Computed values

compound; system; method; remark; initial-state contribution to the S 2p core-level shift relative to substitutional S on the Si site in charge state 0 [eV]
c-Si; complex formed by substitutional sulfur and substitutional boron, charge +1, atom: S with 3 Si at 2.33 Å and 1 B at 3.00 Å, part of the defect; r2SCAN ΔSCF; "such values missed their lab check, which had only other elements; one k-point can split like atoms by about 0.3 eV"; 0.33